{"formula": "α-cristobalite SiO2(101) surface with 4.9 single silanol groups per nm²", "case": "O atom (in C3H11AlNO3; bonded to O and Al; accepting an H bond from O) of the adsorbed product of the step O-AlH2(NMe3)* + O3 → O-AlH(NMe3)(OOOH)* (earlier: AlH3(NMe3) binds at O-H and loses H as H2), coverage = 0.61/nm2", "xc": "r2SCAN ΔSCF on r2SCAN+rVV10 geometries", "remark": "its lab check passed, but had no case like this; the product may have lower forms", "initial-state term of ΔE_B(O 1s) relative to the substrate line [eV]": 1.32}
{"formula": "amorphous HfO2 with 6.7 F atoms/nm²", "case": "O atom (bonded to C) of intact adsorbed CO2, coverage = 0.84/nm2", "xc": "r2SCAN ΔSCF on r2SCAN+rVV10 geometries", "remark": "not checked against measurements; one small patch, and a learned potential made the glass; the surface is metastable, as it has a lower form; a bond of the surface opens", "O 1s BE shift, initial-state part (reference: O bonded to C in gas-phase CO2) [eV]": 1.24}
{"formula": "hydroxylated hexagonal La2O3(0001), with 10.0 OH per nm²", "case": "O atom (in C6H19N3OTa; bonded to H and Ta, and to 2 La of the surface; donating an H bond to O) of the adsorbed product of the step O-Ta(NMe2)4* + H2O → O-Ta(NMe2)3(OH)* + HNMe2 (earlier: Ta(NMe2)5 binds at O-H and loses NMe2 as HNMe2), coverage 0.83 per nm²", "xc": "r2SCAN ΔSCF on r2SCAN+rVV10 geometries", "remark": "not checked against measurements; one of several forms of this termination; the surface is metastable, as it has a lower form; the product may have lower forms", "O 1s CLS in the initial-state approximation, relative to O bonded to 2 H in an isolated H2O molecule [eV]": -1.63}